Calculated properties

YZr2Nb (P4/mmm)
functional: r2SCAN
volume: 24 Å³/atom

Ti2Pt2Cu2InAl (P-4m2, tetragonal)
functional: r2SCAN
remark: metallic, and in good metals electrons carry most of the heat
bulk over shear modulus: 3.77
longitudinal sound speed: 4.68 km/s
transverse sound speed: 2.07 km/s
mean sound speed: 2.34 km/s
Debye temperature: 282 K
minimum lattice thermal conductivity: 0.81 W/(m K)

Ba2CoNbO6 (I4/mmm)
functional: r2SCAN+U
shear modulus: 87.3 GPa
Young's modulus: 219 GPa
Poisson ratio: 0.25
density: 6.51 g/cm³
hydrostatic bulk modulus: 143 GPa
universal anisotropy index: 0.24

cubic rubidium hexaiodotellurate
functional: r2SCAN+rVV10
bulk modulus: 15 GPa